DFT results

r²SCAN gives the Be-O pair (Be_In–O_P) in ZB indium phosphide (charge state +2) (remark: such values missed their lab check, which had only other elements; one k-point can split like atoms by about 0.3 eV) an initial-state ΔBE(P 2p) vs. defect-free crystal (single atom at r = 2.7 Å from defect center) of 1.49 eV, a mean initial-state P 2p binding energy shift of 2 atoms at 2.9 Å from the defect centre, relative to the pristine crystal of 0.12 eV, a mean initial-state In 3d binding energy shift of 2 atoms at 4.0 Å from the defect centre, relative to the pristine crystal of 1.11 eV, an initial-state In 3d core-level binding energy shift relative to the pristine crystal, averaged over 2 atoms at 4.1 Å from the defect center (lower value of 2 inequivalent site types at that distance) of 0.23 eV, an initial-state In 3d core-level binding energy shift relative to the pristine crystal for an atom 4.1 Å from the defect center (higher value of 2 inequivalent site types at that distance) of 0.45 eV and an initial-state ΔBE(In 3d) vs. defect-free crystal (single atom at r = 4.3 Å from defect center) of 1.09 eV.